Computed values

compound & symmetry & case & method & remark & result \\
\hline
RhAl (rhodium aluminide) & Pm-3m & He bound to the Al vacancy, He coordinated by 8 Rh and 6 Al & DFT-r2SCAN & not checked against measurements & ZPE-uncorrected E_bind(He_i–vacancy) with attraction taken as positive 3.85 eV; interstitial He–vacancy binding energy including zero-point energy (positive = attractive) 3.89 eV \\
Ti5Si3 (pentatitanium trisilicide) & P6_3/mcm & He bound to the Ti vacancy, energetically most favorable Ti site, He adjacent to 8 Ti and 6 Si & r²SCAN+rVV10 on rescaled r²SCAN geometries & not checked against measurements & ZPE-uncorrected E_bind(He_i–vacancy) with attraction taken as positive 0.86 eV; Eb(He–vacancy) for interstitial He (positive = bound, incl. r²SCAN ZPE) 0.85 eV \\
Al3Ru2 & I4/mmm & He bound to the Al vacancy, energetically most favorable Al site, He adjacent to 9 Al and 5 Ru & DFT-r2SCAN & not checked against measurements & ZPE-uncorrected E_bind(He_i–vacancy) with attraction taken as positive 2.60 eV; interstitial He–vacancy binding energy including zero-point energy (positive = attractive) 2.61 eV \\
Ni3Si & Pm-3m & He trapped at a vacancy of Si, He next to 12 Ni & r²SCAN+rVV10 on rescaled r²SCAN geometries & not checked against measurements & ZPE-uncorrected E_bind(He_i–vacancy) with attraction taken as positive 3.57 eV; Eb(He–vacancy) for interstitial He (positive = bound, incl. r²SCAN ZPE) 3.60 eV \\